First-principles data

Mg4Ti3O10 (C2) was studied in HSE06, where its average volume per atom equals 10.9 Å³ per atom.
The (010) surface of Ru3PtAl4 (Pmmm) was studied in r2SCAN, where its surface energy per unit area equals 2.42 J/m2.
Within r2SCAN, Rb3TlSn4O6 (R3) is found to have an average volume per atom of 23.1 Å³ per atom.
PtGaGeSe6 (Cm) was studied in r2SCAN+D4, where its G equals 20 GPa and its elastic modulus equals 53 GPa.
Within r2SCAN+rVV10, Cs2CaH2F2 (I4/mmm) is found to have a mass density of 3.72 g/cm^3, a formation energy ΔEcp relative to the most competing phases of -2 meV atom⁻¹ and a cohesive energy of 3.49 eV atom⁻¹.
Cu9O8(O2) (P-1) was studied in r2SCAN+U+rVV10, where its formation energy from the elements equals -0.70 eV atom⁻¹.
A (40-1) slab of BeS (P2_1) was studied in r2SCAN, where its surface energy per unit area equals 0.61 J/m2.
Within r2SCAN, CeNb2C3 (P-3m1) is found to have a Wulff-averaged surface energy of 1.28 J/m2, an area fraction of the dominant facet family in the Wulff shape of 100 %, a degree of flatness of the equilibrium particle shape of 1, a degree of elongation of the equilibrium particle shape of 1.04, a Wulff crystal sphericity of 0.81 and an energy of formation of a 5 nm nanocrystal of -0.385 eV atom⁻¹.